First-principles data

formula  symmetry  system  theory  result
Zr3Co4Si4  Immm, #71  -  r2SCAN  a 3.772 Å; b lattice parameter 6.426 Å; c-axis lattice parameter 12.66 Å; ρ 6.731 g/cm3; average distance from each atom to its closest neighbor 2.441 Å; d_min(Si–first shell) 2.333 Å
Ba2Ga3Al4Ge  P-4m2, #115  (001)-plane biaxial strain: +4.5%  HSE06  average volume per atom 24.2 Å³/atom
C8H6O2  P21/c, #14  -  rVV10  minimum optical phonon frequency ω_min at the Γ point (imaginary modes negative) 41.46 1/cm
Li2BeSi  F-43m  -  PET-OMAD-S (machine-learned potential)  minimum optical phonon frequency ω_min at the Γ point (imaginary modes negative) 334.8 1/cm
Nb2Co3Cu  R-3m  -  HSE06  bulk modulus 226 GPa
C12H10P2Te2  P1  -  rVV10  longest Te–X distance (X = first-shell neighbor) 2.145 Å
MnTe3  P21/m, #11  -  optB88-vdW  density of states N(E) averaged over approximately E_F ± 0.2 eV 0.515 states/eV per atom; DOS spin polarization near E_F 27.92 %; largest single-site spin moment (m_max) 2.850 μ_B
BaRh3Sn2  P6/mmm, #191  -3% (11-20) biaxial strain, out-of-plane dimension fixed  PBEsol  density of states N(E) averaged over approximately E_F ± 0.2 eV 0.305 states/eV per atom; E(ε) − E(0) 39.78 meV atom⁻¹; avg. in-plane stress (+ = tension) -11.22 GPa